DFT results

r²SCAN+rVV10 on rescaled r²SCAN geometries gives the bound C–vacancy pair, with the vacancy on the Zr site, in zirconium boride (No. 191) (remark: not checked against measurements) a log10 of the vacancies per host atom needed to trap half of the C (100 °C) of -18.1, a log10 of the vacancies per host atom needed to trap half of the C (400 °C) of -10.7 and a log10 of the vacancies per host atom needed to trap half of the C (800 °C) of -7.3.